Computed values

SrCoOsO$_{6}$ [P312] by HSE06 hybrid DFT -> computed smallest valence-to-conduction band separation at the same k-point 1.75 eV
PbFeGe3O7(OH)2·H2O [P21/m] by HSE06 hybrid DFT -> computed smallest valence-to-conduction band separation at the same k-point 3.17 eV, computed band gap in the presence of spin-orbit coupling 2.96 eV
HgAuSe [C2/m] by HSE06 hybrid DFT -> computed smallest valence-to-conduction band separation at the same k-point 0.87 eV, computed band gap in the presence of spin-orbit coupling 0.61 eV, computed smallest direct gap including spin–orbit coupling (SOC) 0.78 eV
Li$_{5}$TlO$_{4}$ [P4$_{2}$/nmc] by r2SCAN meta-GGA -> computed smallest valence-to-conduction band separation at the same k-point 2.24 eV, computed band gap in the presence of spin-orbit coupling 2.24 eV
FrLuHgS$_{3}$ [Cmcm] by HSE06 hybrid DFT -> computed smallest valence-to-conduction band separation at the same k-point 2.91 eV, computed band gap in the presence of spin-orbit coupling 2.89 eV, computed smallest direct gap including spin–orbit coupling (SOC) 2.89 eV
Zn3SbI3 [Pm] by r2SCAN+rVV10 -> computed smallest valence-to-conduction band separation at the same k-point 1.46 eV, computed band gap in the presence of spin-orbit coupling 1.40 eV
C$_{6}$H$_{16}$N$_{2}$O$_{7}$P$_{2}$Zn [P$\bar{1}$] by HSE06 hybrid DFT -> computed smallest valence-to-conduction band separation at the same k-point 7.00 eV, computed band gap in the presence of spin-orbit coupling 6.84 eV
Li2NiMn2TiO8 [C2/m] by HSE06 hybrid DFT -> computed smallest valence-to-conduction band separation at the same k-point 2.61 eV
BiGaCl$_{4}$ [C2/c] by HSE06 hybrid DFT -> computed smallest valence-to-conduction band separation at the same k-point 3.64 eV, computed band gap in the presence of spin-orbit coupling 2.66 eV, computed smallest direct gap including spin–orbit coupling (SOC) 2.81 eV
BaTb$_{2}$Te$_{4}$ [Pnma] by r2SCAN+rVV10 (remark: 4f levels left out) -> computed smallest valence-to-conduction band separation at the same k-point 1.02 eV, computed band gap in the presence of spin-orbit coupling 0.80 eV, computed smallest direct gap including spin–orbit coupling (SOC) 0.80 eV
Tutton's salt K$_{2}$Zn(SO$_{4}$)$_{2}$·6H$_{2}$O by HSE06 hybrid DFT -> computed smallest valence-to-conduction band separation at the same k-point 6.93 eV, computed band gap in the presence of spin-orbit coupling 6.93 eV
RbFeScF$_{6}$ [C2] by r2SCAN+U -> computed smallest valence-to-conduction band separation at the same k-point 3.45 eV
CsPaSe$_{2}$ [P2$_{1}$/m] by HSE06 hybrid DFT -> computed smallest valence-to-conduction band separation at the same k-point 0.78 eV
CsK$_{2}$InO$_{3}$ [C2/m] by HSE06 hybrid DFT -> computed smallest valence-to-conduction band separation at the same k-point 3.61 eV, computed band gap in the presence of spin-orbit coupling 3.54 eV
AgTaP2O6(P2O7) [P212121] by HSE06 hybrid DFT -> computed smallest valence-to-conduction band separation at the same k-point 3.69 eV, computed band gap in the presence of spin-orbit coupling 3.53 eV, computed smallest direct gap including spin–orbit coupling (SOC) 3.53 eV
ThWO4(TeO3) [P21/c] by HSE06 hybrid DFT -> computed smallest valence-to-conduction band separation at the same k-point 4.57 eV, computed band gap in the presence of spin-orbit coupling 4.52 eV, computed smallest direct gap including spin–orbit coupling (SOC) 4.52 eV
CuGeSbO$_{5}$ [C2/c] by HSE06 hybrid DFT -> computed smallest valence-to-conduction band separation at the same k-point 0.86 eV, computed band gap in the presence of spin-orbit coupling 0.71 eV, computed smallest direct gap including spin–orbit coupling (SOC) 0.86 eV
Li$_{3}$ZrV$_{2}$S$_{6}$ [C2/m] by HSE06 hybrid DFT -> computed smallest valence-to-conduction band separation at the same k-point 1.13 eV
V$_{4}$O$_{5}$F$_{7}$ [P1] by r2SCAN+U -> computed smallest valence-to-conduction band separation at the same k-point 1.41 eV
K3Nd(C2O4)3·3H2O [P-1] by HSE06 hybrid DFT (remark: 4f levels left out) -> computed smallest valence-to-conduction band separation at the same k-point 4.96 eV
Cs$_{2}$CuFe$_{3}$F$_{12}$ [P$\bar{1}$] by HSE06 hybrid DFT -> computed smallest valence-to-conduction band separation at the same k-point 1.23 eV
Ag$_{2}$CmO$_{4}$ [C2/c] by HSE06 hybrid DFT -> computed smallest valence-to-conduction band separation at the same k-point 1.44 eV, computed band gap in the presence of spin-orbit coupling 1.22 eV
C$_{16}$H$_{11}$F$_{3}$N$_{2}$O$_{3}$ [P$\bar{1}$] by r2SCAN+rVV10 -> computed smallest valence-to-conduction band separation at the same k-point 2.62 eV
Mn$_{3}$Pa$_{2}$O$_{8}$ [C2/m] by r2SCAN+U -> computed smallest valence-to-conduction band separation at the same k-point 1.61 eV, computed band gap in the presence of spin-orbit coupling 1.46 eV